According to DFT-r2SCAN, SnHgNa2Se4 in I-4 has a calculated lowest direct bandgap of 1.504 eV.

At the DFT-PBEsol level, KNCO in R3m shows a calculated lowest direct bandgap of 4.686 eV.

According to rSCAN, a two-dimensional (2D) nanosheet of Ga2TeS in P6_3mc (4 monolayers) (remark: doubtful: the gap is so narrow that the bands may be crossed or inverted) has a calculated lowest direct bandgap of 0.043 eV.

According to r2SCAN+D3(BJ), the (1 1 0) facet of Ca4SrS5 in C2/m (t_film = 11.4 Å) has a calculated lowest direct bandgap of 2.439 eV.

At the DFT-HSE06 level, the (11-20) facet of LuYO3 in R3c (t_film = 11.4 Å) shows a calculated lowest direct bandgap of 4.641 eV.

At the DFT-PBEsol level, the (0 0 1) facet of SrSeO4 in P2_1/c (t_film = 10.4 Å) shows a calculated lowest direct bandgap of 3.660 eV.

At the DFT-HSE06 level, the (010) surface of SrInClBr2 in P21/m (9.4 Å film) shows a calculated lowest direct bandgap of 4.277 eV.

According to DFT-r2SCAN, the (11-20) facet of CdMgS2 in R3m (t_film = 10.2 Å) has a calculated lowest direct bandgap of 2.652 eV.